Simulation summary

At the PBE0-D3(BJ)/SMD//B3LYP-D4 level, the reaction in water in which the HO2⁻ anion oxidizes the Si–H bond of Si(OH)F2-H (3 further explicit waters, etchant at 1 mol/L, multistep oxidation) (remark: this method missed its lab check; the vibrations don't confirm a saddle) shows a Gibbs free energy change at 25 °C from the separated reactants to transition state 1 (Si-O bond-forming step) of 21.6 kJ/mol.